Calculated properties

formula, system, theory, remark, transition level above valence band of amorphous InGaZnO4 (+5/+3) [eV], transition level above valence band of amorphous InGaZnO4 (+4/+3) [eV], transition level above valence band of amorphous InGaZnO4 (+3/+1) [eV]
C on O's site with added F near the interface of amorphous SiO2 on amorphous InGaZnO4 (model 2), 3.7 Å into the amorphous InGaZnO4 from interface 1, r²SCAN, one site in one model; one charge is only metastable; the glass itself may hold the carrier; includes a wider rearrangement of the stack; an unsure charge correction; the same calculation in HSE06 missed its lab check, 1.80, -0.01, 2.27